Computed values

reaction TiCpCl* → TiCl* + (Cp)* on Si-terminated TiSi(210) (axes b < c < a) | rev-vdW-DF2 (remark: this method missed its lab check; DFT didn't follow the whole path) | forward activation barrier from the adsorbed reactant: 1.73 eV
CH<sub>2</sub>CH* → CH<sub>2</sub>C* + H* on Al/Co-terminated CoAl(110) | r²SCAN+rVV10//rev-vdW-DF2 (remark: the same calculation in rev-vdW-DF2 missed its lab check; the slab's lower magnetic state isn't used) | forward activation barrier from the adsorbed reactant: 0.38 eV
reaction Si2H6* → 2 SiH3* on Si-terminated CoSi2(111) precovered with 1.8 PF3 per nm², supercell area of 1.12 nm² | r²SCAN+rVV10//rev-vdW-DF2 (remark: the same calculation in rev-vdW-DF2 missed its lab check on clean surfaces' barriers) | forward activation barrier from the adsorbed reactant: 0.78 eV | E<sub>a</sub> of the reverse step, with the products adsorbed apart as the reference: 2.51 eV | transition-state level on the energy profile, with the gas-phase reactant as zero: 0.37 eV | difference in gas-referenced transition-state energy between the covered and clean surfaces (covered − clean): -0.01 eV
CH<sub>3</sub>CH(CH<sub>3</sub>)O* dissociation to CH<sub>3</sub>C(CH<sub>3</sub>)O* + H* at the (111) surface of iridium | r²SCAN+rVV10//rev-vdW-DF2 (remark: the same calculation in rev-vdW-DF2 missed its lab check) | forward activation barrier from the adsorbed reactant: 0.25 eV